Calculated properties

Task: estimate the DD-PBE0 on HSE06 geometries result for the C–vacancy complex ($\mathrm{C_{B}}$–$\mathrm{V_{N}}$) in h-BN (at the measured lattice, charge -1, spin 1/2, about C1 symmetry, nucleus: B with 2 N at 1.44 to 1.54 Å and 1 C at 1.71 Å, 1.71 Å from the atom with the most spin) (remark: this charge is never the stable one).
Answer: a$_{iso}$(¹¹B) -25.4 MHz, b(¹¹B) (A∥ = a + 2b) 2.06 MHz, ¹¹B quadrupolar coupling constant C$_Q$ 3.44 MHz and integrated spin magnetization in the atom's Voronoi volume 0.041 electrons